[r²SCAN+rVV10] WS2 [P63/mmc], cleavage on the (0001) plane, 2H polytype (remark: this method missed its lab check; leaves out plastic flow and lattice trapping): Griffith mode-I fracture toughness = 0.143 MPa m^0.5
[r²SCAN] amorphous oxide with a metal composition of In:Ga:Zn = 3:1:1, O atom (bonded to 1 Ga and 2 Zn; 3.15 Å from the defect) at an O vacancy holding one H (charge -1; as H on metal; the missing O was bonded to 2 In and 2 Zn; nearest metals Zn at 1.8 Å, Zn at 1.9 Å, In at 2.1 Å, In at 2.6 Å and Zn at 3.7 Å) (remark: not checked against measurements; a learned potential made the glass; it may ionize in a larger cell; metals trap two of the electrons, and in HSE06 such forms are almost never as stable as charge +1; without the cell's charged background, about 0.2 eV higher per unit of positive charge; with the core hole its sign may differ): initial-state O 1s binding-energy shift (relative to its element's mean in the defect-free film) = -0.14 eV, initial-state O 1s binding-energy shift (relative to the same atom without the defect) = 0.23 eV
[RPBE + harmonic transition-state theory on rescaled r²SCAN geometries and vibrations] Nb4N3 [I4/mmm, tetragonal], Cl interstitial migration, chlorine substitutes for and ejects a lattice nitrogen atom during migration, along [001], where diffusion is fastest, exposed to HCl and H2 at 1 bar each, hypothetical dilute solid solution with no compound formed (remark: not checked against measurements; the small cell strains the saddle, raising its energy; a lower path may have been missed): log10 of the permeability in atoms/(m s) (100 °C) = -86.5, log10 of the permeability in atoms/(m s) (400 °C) = -40.2, log10 of the permeability in atoms/(m s) (800 °C) = -18.7
[PW6B95-D3(BJ)//ωB97X-D3(BJ)] gas-phase oxidative addition Ir(MeCp) + Cl2 → Ir(MeCp)Cl2 (remark: the same calculation in ωB97M-V missed its lab check on transition metals' reaction enthalpies; strong spin-orbit coupling is left out): reaction enthalpy at 298 K = -588.2 kJ/mol
[rev-vdW-DF2] bare RuAl(110), ordered monolayer of the phosphonic acid C12H24F3O3P (R-PO(OH)2 → RPO3H* + ½ H2, R = 12,12,12-trifluorododecyl), 3.99 molecules per nm², 1 per cell (remark: r2SCAN+rVV10's magnetism here may be an artefact): number of gauche bonds in the tails = 0 per cell, mean number of bonds to the surface = 2 per molecule, mean bond length from the molecule's O to the surface's Ru = 2.16 Å
[harmonic transition-state theory on RPBE//rev-vdW-DF2] TiI4* → TiI3* + I* step on Al-terminated Al3Ti(110) at a C2H5 precoverage of 5.7 nm⁻², surface cell area 1.4 nm² (remark: the saddle has no imaginary mode on a rigid slab; the program warned about an electronic state; the layer rearranges into a higher form than its reference, and a lower one may exist; may be too fast, as any rise to the separated fragments isn't counted): log10 of the reaction probability per collision from the gas (300 °C, if the layer doesn't block it) = -25.1
[r²SCAN] interstitial Ti in fluorinated silica glass (SiOF) containing 7% F, charge state +2, E_F at midgap, averaged over the lowest-energy site of each cell (remark: not checked against measurements; the glass is a bond-switching model): solution energy (against bulk Ti) = 1.42 eV, solution energy (against a free Ti atom) = -3.23 eV
[r²SCAN+rVV10//rev-vdW-DF2] Al(CH3)2Cl adsorbed on Al-terminated Al3Ta(110) precovered with 8.6 CH3 per nm², 1.4 nm² cell (remark: the same calculation in rev-vdW-DF2 missed its lab check on clean surfaces; the layer has a lower arrangement that the search missed; it binds differently on the clean surface): change in adsorption energy from the clean surface (positive if weaker) = 1.08 eV
[DD-r²SCAN] m-ZrO2, substitutional Se on the O site (Se_O), O site in a shell of 3 Zr, mean radius 2.09 Å, charge states +2 and +1 with net moments of 0 μB and 1 μB respectively, the +2 state being metastable (remark: it has rearranged away from the named sites; one charge is never the lowest (negative U); such values missed their lab check): relaxation energy (charge +2, from the geometry of charge +1) = 2.04 eV, Huang Rhys factor (charge +2, from the geometry of charge +1) = 51, effective phonon energy (charge +2, along the +2/+1 configuration coordinate) = 37 meV, relaxation energy (charge +1, from the geometry of charge +2) = 2.02 eV, Huang Rhys factor (charge +1, from the geometry of charge +2) = 79, effective phonon energy (charge +1, along the +2/+1 configuration coordinate) = 23 meV
[RPBE] N diffusion along the Σ11 (113)[1-10] symmetric tilt grain boundary in fcc Au (remark: the same calculation in r2SCAN missed its lab check): segregation energy from its most stable site in bulk Au (negative if bound) = -0.26 eV
[LAK on r²SCAN geometries] orthorhombic Pmc2₁ MgZnO2 with H at 2.6×10²¹ cm⁻³ on 6.25% of O sites, ordered alloy, periodic array of neutral dopants, site beside 2 Mg and 2 Zn, at the undoped r2SCAN lattice, site symmetry m, no spin-orbit coupling (remark: the same calculation in HSE06 missed its lab check; another form is close in energy, and other methods may prefer it): theoretical change in the band gap (undoped host with as many electrons in jellium) = -0.029 eV, rise of the absorption edge (undoped host with as many electrons in jellium) = 1.556 eV, optical effective mass (undoped host with as many electrons in jellium) = 0.595 m_e, unscreened plasma energy (undoped host with as many electrons in jellium) = 2.48 eV
[r²SCAN] wurtzite GaN [P63mc], Mn on Ga's site next to P on N's site, charge +1, Cs but nearly C3v symmetry, local vibrational mode: the 3rd highest of 3, in a phonon gap: share of the mode's kinetic energy (on the defect's P) = 0.75, share of the mode's kinetic energy (on a Ga 2.25 Å from the defect's P) = 0.14, share of the mode's kinetic energy (on a Ga 2.24 Å from the defect's P) = 0.06, angle of the motion from the c axis (for the defect's P) = 88 degrees
[r²SCAN on r²SCAN+rVV10 geometries] hydroxylated (0001) surface of hexagonal La2O3 with 10.0 OH groups per nm², surface O atom (bonded to 5 La; 3.3 Å below the adsorbate-free surface's top heavy atom) beside the adsorbed product of the step O-H* + AlMe3 → O-AlMe2* + CH4, 0.83 nm⁻² coverage (remark: one of several forms of this termination; the surface is metastable, as it has a lower form; the product may have lower forms): Bader charge of O (ground state) = -1.39 e
[r²SCAN molecular dynamics] bare Cu(100), one impact of a neutral 25 eV Ar atom, incident along the normal, on a line that passes 0.95 Å from Cu at the top and 1.75 Å from Cu at the top, slab at 0 K (remark: one trajectory, not a mean): greatest depth of the Ar (below the host's highest atom, negative above it) = -0.47 Å, closest approach of the projectile to any Cu atom = 1.50 Å, greatest recoil energy of any of the slab's Cu atoms = 9.19 eV
[r²SCAN+rVV10] Mg_3 on clean W-terminated WC(0001), lowest-energy 2D structure, lying flat: shortest Mg-Mg distance within the cluster = 2.97 Å, shortest distance to a surface W atom = 2.92 Å, net Hirshfeld spin moment on the cluster = 0.5 μB, adhesion energy against the free cluster frozen in this shape (positive if bound) = 5.90 eV
[RPBE] BaSnO3 [Pm-3m], cubic perovskite structure, in tension along [111], other stresses relaxed (remark: not checked against measurements; in r2SCAN an instability sets in before the peak): engineering tensile strain at the peak stress = 30 %
[r²SCAN] Pd2Si [P-62m, hexagonal], Bi diffusion via vacancies, on the Pd sublattice, in a pair with one Pd vacancy (remark: not checked against measurements; activation energies built on it missed their lab check): migration barrier (within the (001) plane) = 1.32 eV, upper bound on the migration barrier (in all three dimensions) = 2.63 eV, top of the highest hop in which the guest moves (above the lowest guest-vacancy pair) = 1.32 eV
[r²SCAN] tetragonal (P42/nmc) Hf0.5Zr0.5O2 with K on 6.25% of the cation sites and compensating vacancies on 4.69% of the O sites, stress-free, one quasi-random Hf15Zr15K2O61 cell (remark: the same calculation in r2SCAN+rVV10 missed its lab check; a more distorted form of the stress-free polar phase is lower; the tetragonal cell is distorted, and is tetragonal only on average): energy relative to the polar Pca21 phase = -51.8 meV per formula unit
[rev-vdW-DF2] N-terminated ε-TaN(10-11) with one Ta atom 3.3 Å below the surface replaced by Ni: height of Ni above the clean surface's top atoms = -3.11 Å, displacement of Ni from the lattice site = 0.28 Å, distance from Ni to the nearest N = 1.98 Å, distance from Ni to the nearest Ta = 2.63 Å, Bader charge of Ni = 0.30 e, largest displacement of a host atom = 0.11 Å
[PBEsol on HSE06 geometries] all-amorphous HfO2-on-SiO2 stack, O vacancy with added H (charge +1; at the interface; nearest its centre are H at 0.0 Å, Si at 1.5 Å and Hf at 2.3 Å) in a stack (remark: atoms' shifts narrowly missed their lab check; one small model of the interface): initial-state Si 2p binding-energy shift caused by the defect (one atom 1.5 Å from the defect's centre) = 0.69 eV, initial-state Hf 4f binding-energy shift caused by the defect (one atom 2.3 Å from the defect's centre) = 0.45 eV, initial-state O 1s binding-energy shift caused by the defect (one atom 2.4 Å from the defect's centre) = 0.51 eV, initial-state O 1s binding-energy shift caused by the defect (one atom 2.5 Å from the defect's centre) = 0.54 eV, initial-state O 1s binding-energy shift caused by the defect (one atom 2.6 Å from the defect's centre, the lower in value of 2 sorts there) = 0.56 eV, initial-state O 1s binding-energy shift caused by the defect (one atom 2.6 Å from the defect's centre, the higher in value of 2 sorts there) = 0.66 eV
[PBEsol at r²SCAN's lattice] alpha-Al2O3 [R-3c, rhombohedral], C–Y defect pair (C_Al–Y_Al), charge state -1, C1 symmetry (remark: the structure may be metastable in r2SCAN): mean distance from C to 2 O neighbours (for the defect's C) = 1.470 Å
[r²SCAN+rVV10] a free-standing (001) film of 6 cation layers cut from monoclinic (P21/c) HfO2, 2×1 cell, bare, doped with 2 Lu for Hf and 1 O vacancy per 53 Å² cell, dopants in the middle layers (remark: not checked against measurements): solution energy (taking up bixbyite Lu2O3 and giving off monoclinic HfO2) = 0.823 eV per Lu, magnitude of the change on doping in the vacuum-level step = 0.19 eV
[TASK on r²SCAN geometries] crystalline BAs (F-43m) containing 3.12 O_As impurities per hundred As sites (1.1×10²¹ cm⁻³), neutral dopant superlattice, r2SCAN cell parameters of the undoped host, mm2 (C_2v) symmetry at the dopant, SOC excluded (remark: not checked against measurements; another form is close in energy, and other methods may prefer it): shift of the valence band edge on doping (aligned at the host's cores) = -0.122 eV, spectral weight kept by the valence band edge = 72 %, share of the valence band edge on O = 2.3 %, spin splitting of the valence band edge (minority minus majority) = -0.014 eV, shift of the conduction band edge on doping (aligned at the host's cores) = 0.054 eV, spectral weight kept by the conduction band edge = 60 %
[HSE06 on r²SCAN geometries] amorphous oxide with a metal composition of In:Ga:Zn = 2:3:1, O atom (bonded to 3 In and 1 Ga; 2.35 Å from the defect) at interstitial H (charge -1; as a hydroxyl; nearest metals In at 2.6 Å, In at 2.7 Å, In at 2.7 Å, In at 2.8 Å and In at 2.9 Å) (remark: such values missed their lab check; a learned potential made the glass; it may ionize in a larger cell; metals trap two of the electrons, and in HSE06 such forms are almost never as stable as charge +1; includes a lasting rearrangement of the glass): quadrupole coupling C_Q of ¹⁷O = 3.19 MHz